DFT results

crystal	space group	system	functional	calculated Eg [eV]
Ag2Ga4As2Se3S	C2	-	WC	0.00
U2Ir2Sn intermetallic	P4/mbm	(100) slab, 3.8 Å slab	rVV10	0.00
rubidium gold oxide RbAuO	I4/mmm	-	B3LYP	3.05
Ti4CoSn	P4/mcc	(101) surface, 6.0 Å film	DFT-HSE06	0.00
PtNiCu6 intermetallic	C2/m	(010) slab, 7.3 Å slab	DFT-HSE06	0.00
Y3Au2Ag3 intermetallic	P-62m	(10-10) slab, 19.1 Å slab	DFT-HSE06	0.00
Hf3Nb2C3N2	I4/mmm	(001) slab, 11.3 Å slab	r2SCAN+SOC	0.00
calcium sulfide Ca6S5	C2/m	(010) slab, 6.0 Å slab	HISS	1.38